HfNbAl6 [C2/m, no. 12] by DFT-r2SCAN (remark: doubtful: it includes the strain energy of another functional's geometry) => formation energy -0.45 eV per atom